Calculated properties

| Crystal | Symmetry | Functional | L* | Redness (a*) | b* | Metric chroma C*ab |
|---|---|---|---|---|---|---|
| orthorhombic chromium iron boride CrFeB2 | Amm2 | r2SCAN | 78 | -1 | 5 | 5 |
| CaMg5Ni2 | Immm | r2SCAN | 85 | -1 | -5 | 5 |